r2SCAN meta-GGA run on cubic MnFe2Ga(110) surface [Fm-3m], d_slab = 6.0 Å (remark: not the ground state; doubtful: it includes the strain energy of another functional's geometry) finished: surface energy = 1.78 J/m²
SCAN+rVV10 run on monoclinic NaLiZnO2(100) surface [C2/m], d_slab = 10.5 Å (remark: doubtful: it includes the strain energy of another functional's geometry) finished: surface energy = 0.66 J/m²